otherwise clean Ge(001)-2×1, strained by −3.0% in its plane, reaction BH2* → BH* + H* (decomposition of an adsorbed fragment; the group's H moves to a surface Ge atom that is two bonds from its site, and its B atom bonds to a surface Ge atom that is bonded to its site) at the two atoms of one dimer (Ge-BH2 and Ge-H), 2.41 nm² cell
functional: r2SCAN+rVV10
remark: the surface rearranged as it relaxed
H-Ge distance at the transition state (a bond that the reaction forms): 1.68 Å
B-Ge distance at the transition state (a bond that the reaction forms): 2.14 Å
B-H distance at the transition state (a bond that the reaction breaks): 1.97 Å
lower bound on the transition state's imaginary frequency: 837 cm-1

otherwise clean silicon (001)-(2×1) surface whose top atomic layer is germanium, reaction GeH2* → GeH* + H* (decomposition of an adsorbed fragment; the group's H moves to a surface Ge atom that is two bonds from its site) bridging the two atoms of one dimer (Ge and Ge), 2.36 nm² cell
functional: r2SCAN+rVV10
H-Ge distance at the transition state (a bond that the reaction forms): 1.77 Å
Ge-H distance at the transition state (a bond that the reaction breaks): 1.99 Å
lower bound on the transition state's imaginary frequency: 809 cm-1